Calculations on H in an interstitial position in Bi₃SbTe₆ (space group #166) with the study of a defect (r²SCAN+rVV10, against HSE06's band edges) yield a defect formation enthalpy at mid-gap EF under the growth conditions most favourable to the defect of 1.54 eV.
Calculations on interstitial Zn in In4GeSe4 (space group Pa-3) with the study of a defect (r²SCAN, against HSE06's band edges) yield a defect formation enthalpy at mid-gap EF under the growth conditions most favourable to the defect of 0.32 eV and an interstitial formation energy at mid-gap (elemental reference) of -0.02 eV.
With the study of a defect (r²SCAN+rVV10, against HSE06's band edges), we obtain for Cu in an interstitial position in MgHg₂CdSe₄ (space group #121) a defect formation enthalpy at mid-gap EF under the growth conditions most favourable to the defect of 0.31 eV and an interstitial formation energy at mid-gap (elemental reference) of 0.31 eV.
Calculations on O in an interstitial position in BaGa₂Sb₂ (space group #62) with the study of a defect (r²SCAN+rVV10, against HSE06's band edges) yield a defect formation enthalpy at mid-gap EF under the growth conditions most favourable to the defect of 0.88 eV and an interstitial formation energy at mid-gap (elemental reference) of -2.73 eV.
Calculations on Si incorporated on the S sublattice in molybdenum(IV) sulfide (space group #194) with the study of a defect (r²SCAN+rVV10, against HSE06's band edges) yield a defect formation enthalpy at mid-gap EF under the growth conditions most favourable to the defect of 2.48 eV.
With the study of a defect (r²SCAN+rVV10, against HSE06's band edges), we obtain for N in an interstitial position in Ag₂CdSnS₄ (space group #6) a defect formation enthalpy at mid-gap EF under the growth conditions most favourable to the defect of 3.12 eV and an interstitial formation energy at mid-gap (elemental reference) of 2.09 eV.
Calculations on H in an interstitial position in CuPt-ordered InGaP₂ with the study of a defect (r²SCAN, against HSE06's band edges) yield a defect formation enthalpy at mid-gap EF under the growth conditions most favourable to the defect of 1.65 eV.
With the study of a defect (r²SCAN, against HSE06's band edges), we obtain for H in an interstitial position in Ga₃AlO₆ (space group #2) a defect formation enthalpy at mid-gap EF under the growth conditions most favourable to the defect of 0.26 eV.
With the study of a defect (r²SCAN, against HSE06's band edges), we obtain for Pd in an interstitial position in chalcopyrite ZnGeSb₂ a defect formation enthalpy at mid-gap EF under the growth conditions most favourable to the defect of 1.40 eV and an interstitial formation energy at mid-gap (elemental reference) of 0.43 eV.
With the study of a defect (r²SCAN, against HSE06's band edges), we obtain for interstitial Be in Bi7Ta3O18 (space group P1) a defect formation enthalpy at mid-gap EF under the growth conditions most favourable to the defect of 1.11 eV and an interstitial formation energy at mid-gap (elemental reference) of -2.69 eV.
With the study of a defect (r²SCAN+rVV10, against HSE06's band edges), we obtain for Cu in an interstitial position in Ga₄Sb₃As (space group #215) a defect formation enthalpy at mid-gap EF under the growth conditions most favourable to the defect of 1.37 eV and an interstitial formation energy at mid-gap (elemental reference) of 1.37 eV.
Calculations on Si on S's site in Ag2CdSiTeS3 (space group Cm) with the study of a defect (r²SCAN, against HSE06's band edges) yield a defect formation enthalpy at mid-gap EF under the growth conditions most favourable to the defect of 1.90 eV.
With the study of a defect (r²SCAN, against HSE06's band edges, with one trapped carrier's self-interaction removed), we obtain for Sn in an interstitial position in PZT 75/25 (space group #107) a defect formation enthalpy at mid-gap EF under the growth conditions most favourable to the defect of 1.33 eV and an interstitial formation energy at mid-gap (elemental reference) of 0.54 eV.
Calculations on interstitial C in Pb3O4 (space group P42/mbc) with the study of a defect (r²SCAN, against HSE06's band edges) yield a defect formation enthalpy at mid-gap EF under the growth conditions most favourable to the defect of 3.51 eV and an interstitial formation energy at mid-gap (elemental reference) of -0.24 eV.
Calculations on Sc incorporated on the Mg sublattice in post-perovskite magnesium metagermanate with the study of a defect (r²SCAN, against HSE06's band edges, with one trapped carrier's self-interaction removed) yield a defect formation enthalpy at mid-gap EF under the growth conditions most favourable to the defect of -0.72 eV and a ΔHf of the defect at EF = E_VBM + Eg/2 on its energetically preferred site, in its most favorable growth limit of -0.72 eV.
With the study of a defect (r²SCAN+rVV10, against HSE06's band edges), we obtain for Ge on As's site in ZnInAsSe (space group R3m) a defect formation enthalpy at mid-gap EF under the growth conditions most favourable to the defect of 0.91 eV.